compound; system; functional; remark; adsorption energy before reaction (negative if bound) [eV]; reaction energy (from the separated reactants to the product) [eV]; reaction energy (from the separated reactants to the product, at the best site found) [eV]
amorphous SiO2 with a surface F coverage of 4.1 nm⁻²; "etch step (*O)2SiF2 + HF(g) → (*O)SiF3 + *OH (HF breaking the Si-O back bond; once the site has reacted with 1 HF), Si site, starting coordination 2 F (1.56, 1.57 Å) + 2 O (1.60, 1.60 Å), rupture of the 1.60 Å bond, lateral cell area 1.45 nm²"; RPBE//r2SCAN+rVV10; "not checked against measurements; one patch of a glass that a learned potential made; one site of one small amorphous model; the surface is metastable, as it has a lower form"; 0.15; 0.04; -0.25